Compound & Symmetry & Theory & Result \\
\hline
La$_{3}$P$_{5}$Sc & P6$_{3}$/mcm & r2SCAN & wavelength of the reflectance dip 480 nm; dip reflectance 36 % \\
CsS$_{5}$ScU & Cmcm & r2SCAN+rVV10 & shear elastic modulus 18.1 GPa; Young's modulus of elasticity 47.1 GPa; lateral contraction ratio ν 0.30; crystal density 4.66 g/cm3; bulk modulus B 38.0 GPa; universal anisotropy index A^U 1.4 \\
YMg11Pd & C2/m & r2SCAN & spectral reflectance R(λ) at 450 nm 74 %; spectral reflectance R(λ) at 550 nm 71 %; spectral reflectance R(λ) at 633 nm 69 %; spectral reflectance R(λ) at 650 nm 70 % \\
Au$_{2}$GaSr$_{6}$ & Fmmm & r2SCAN+rVV10 & spectral reflectance R(λ) at 450 nm 51 %; spectral reflectance R(λ) at 550 nm 69 %; spectral reflectance R(λ) at 633 nm 64 %; spectral reflectance R(λ) at 650 nm 63 % \\
Cr$_{6}$Si$_{6}$Y & Amm2 & r2SCAN & worst-axis ρ$_{0λ}$ 56.7 ×10⁻¹⁶ Ω m² \\
In$_{2}$Ir$_{2}$Mg & Immm & r2SCAN & electric field gradient V$_{zz}$ at Mg 4.19 ×10²¹ V/m²; EFG asymmetry (Mg) 0.78; magnitude of the Mg quadrupole coupling constant 20.2 MHz; highest pure quadrupole resonance frequency of magnesium 5.54 MHz; electric field gradient V$_{zz}$ at In -10.3 ×10²¹ V/m²; EFG asymmetry (In) 0.18 \\
CuNZr$_{2}$ & Cmcm & r2SCAN & C$_{11}$ 297 GPa; C$_{12}$ 94.4 GPa; C$_{13}$ 102 GPa; C$_{22}$ 275 GPa; C$_{23}$ 96.5 GPa; C$_{33}$ 342 GPa \\
HHgPSi & P3m1 & r2SCAN+rVV10 & energy above the convex hull 61 meV/atom; E$_{coh}$ 2.89 eV per atom; crystal density 5.22 g/cm3; spin-orbit-corrected formation energy per atom -0.015 eV per atom \\
MgPd$_{4}$Sb$_{2}$Sr & R$\bar{3}$m & r2SCAN & Pd 4d PDOS per atom integrated over occupied states 9.5; centre of gravity of the occupied Pd 4d states with respect to the Fermi energy -3.05 eV; Sb 5s PDOS per atom integrated over occupied states 1.6; centre of gravity of the occupied Sb 5s states with respect to the Fermi energy -9.94 eV; Sb 5p PDOS per atom integrated over occupied states 3.8; centre of gravity of the occupied Sb 5p states with respect to the Fermi energy -3.47 eV \\
Al$_{8}$Ga$_{3}$La$_{3}$ & Immm & r2SCAN & C$_{11}$ 122 GPa; C$_{12}$ 47.4 GPa; C$_{13}$ 43.1 GPa; C$_{22}$ 111 GPa; C$_{23}$ 47.0 GPa; C$_{33}$ 117 GPa \\
As$_{2}$BaRhRu & I$\bar{4}$m2 & r2SCAN & average Bader charge of Ba 1.34 e; average Bader charge of Ru -0.12 e; average Bader charge of Rh -0.32 e; average Bader charge of As -0.45 e \\
IrLaSc & P4/nmm & r2SCAN & density of states at the Fermi energy including spin-orbit interaction 1.05 per eV per atom; spin-orbit-corrected cohesive energy E$_{coh}$ 5.51 eV per atom \\
Ba$_{3}$Pd$_{4}$Sn$_{4}$ & Immm & r2SCAN & ε′(633 nm) -8.0; dielectric loss factor ε″ at 633 nm wavelength 11 \\
Au$_{2}$HgTh & Fm$\bar{3}$m & r2SCAN & ε$_{2}$^inter(3 eV) 9.7; ε$_{2}$^inter(5 eV) 8.2 \\
ordered Zr$_{0.5}$Ti$_{0.5}$Cu & P4/mmm & r2SCAN & electric field gradient V$_{zz}$ at Zr -3.57 ×10²¹ V/m²; EFG asymmetry (Zr) 0.00; magnitude of the Zr quadrupole coupling constant 15.2 MHz; highest pure quadrupole resonance frequency of zirconium 4.56 MHz; electric field gradient V$_{zz}$ at Ti 1.68 ×10²¹ V/m²; EFG asymmetry (Ti) 0.00 \\
LaYAg4 & Cmmm & r2SCAN & bulk modulus B$_{0}$ 72 GPa \\
Co$_{3}$Fe$_{2}$Ir$_{2}$ & C2/m & r2SCAN & bandgap calculated with spin–orbit coupling (SOC) 0.00 eV \\
Pr$_{2}$Pt$_{3}$Si$_{5}$ & Ibam & r2SCAN & ε$_{2}$^inter(0.5 eV) 53; ε$_{2}$^inter(0.75 eV) 39; ε$_{2}$^inter(1 eV) 31; ε$_{2}$^inter(1.25 eV) 27; ε$_{2}$^inter(1.5 eV) 21; ε$_{2}$^inter(2 eV) 18 \\
PbTiO3 & P2/c & r2SCAN & average electron effective mass 1.20 m₀ \\
NiPt$_{9}$Zn$_{2}$ & P4/mmm & r2SCAN & density of electronic states at ε$_{F}$ 0.87 per eV per atom \\
Au$_{3}$Pd$_{2}$Y & Imm2 & r2SCAN & C$_{44}$ 62.9 GPa; C$_{55}$ 62.9 GPa; C$_{66}$ 30.3 GPa \\
Co$_{2}$PSi$_{3}$ & P$\bar{4}$m2 & r2SCAN & bulk modulus B$_{0}$ 178 GPa \\
CuNiSi$_{2}$Y & I$\bar{4}$m2 & r2SCAN & shear elastic modulus 77.5 GPa; Young's modulus of elasticity 196 GPa; lateral contraction ratio ν 0.26; crystal density 5.86 g/cm3; bulk modulus B 137 GPa; universal anisotropy index A^U 0.20 \\
PdAlF6 & P-1 & r2SCAN & C$_{24}$ -32.0 GPa; C$_{25}$ 15.3 GPa; C$_{26}$ -5.9 GPa; C$_{34}$ 7.4 GPa; C$_{35}$ -6.7 GPa; C$_{36}$ -5.4 GPa \\